{"compound": "bare rutile SnO2(110)", "system": "ordered monolayer of the phosphonic acid C12H11O3P (R-PO(OH)2 → RPO3H* + H*, R = biphenyl-4-yl, H* on a surface anion)", "method": "r²SCAN+rVV10 on rev-vdW-DF2 geometries", "remark": "not checked against measurements; sensitive to the slab's thickness; a small difference, which magnifies errors; at one density or more, not every molecule is bonded to the surface; at one density or more, protons moved, so the layer isn't quite the equation's product; at one density or more, a proton has passed between the heads, so the equation gives their average form", "ΔE per added molecule (3.11 → 4.66 molecules/nm², ΔE < 0 favorable) [eV]": -1.8}
{"compound": "rutile TiO2, clean (110) surface", "system": "ordered monolayer of the carboxylic acid C9H18O2 (R-COOH → RCOO* + H*, R = octyl, H* on a surface anion)", "method": "rev-vdW-DF2", "remark": "not checked against measurements; sensitive to the slab's thickness; a small difference, which magnifies errors; at one density or more, not every molecule is bonded to the surface; at one density or more, protons moved, so the layer isn't quite the equation's product", "ΔE per added molecule (3.49 → 5.23 molecules/nm², ΔE < 0 favorable) [eV]": -1.4}